crystal; symmetry; case; functional; remark; result; expt.
CaCuCrS₃ (001); P2₁/m; terminated by S over S and Cr; r2SCAN meta-GGA; -; moment within spheres of topmost atoms (Cr) 2.78 μB; -
La₈PTe₄S₃; R3̄m; neutral La vacancy (V_La), 6c position, (x, y, z) = (0, 0, 0.26), lanthanum-rich environment; r2SCAN+rVV10; -; formation energy 2.6 eV; -
CuAu-type In₀.₅Ga₀.₅P; -; P vacancy (V_P); r2SCAN with HSE06 band edges; -; "unpaired electrons (charge +1) 0.00; unpaired electrons (charge 0) 1; unpaired electrons (charge -1) 0.00; unpaired electrons (charge -2) 1"; -
Sr₆CaZr(BO₃)₆; R3̄; Be at the B position (Be_B); r2SCAN with HSE06 band edges; -; "unpaired electrons (charge +1) 0.00; unpaired electrons (charge 0) 1; unpaired electrons (charge -1) 0.00"; -
ordered Hf₀.₅Zr₀.₅O₂; Pc; La-La pair (La_Hf–La_Zr), atomically ordered alloy; HSE06 hybrid DFT; "the host may rearrange around La_Hf–La_Zr(+2); the host may rearrange around La_Hf(+1); the host may rearrange around La_Zr(+1)"; binding energy (positive if they attract) (La_Hf(+1) + La_Zr(+1) → La_Hf–La_Zr(+2)) 0.83 eV; -
scheelite-type SrMoO4; I41/a; -; r2SCAN meta-GGA; -; formation energy -2.8 eV per atom; formation enthalpy -1559 kJ/mol (tetragonal)
AgInSiSe₄ (110); I4̄; terminated by a half-occupied layer of Se over Se and AgSi, from the bulk band edges; r2SCAN+rVV10; -; electron affinity 5.0 eV; -
Cd4TeSe3; Pmm2; (010) surface, ending in CdSe over CdTe, from the bulk band edges; HSE06 hybrid DFT; -; ionization energy 5.8 eV; -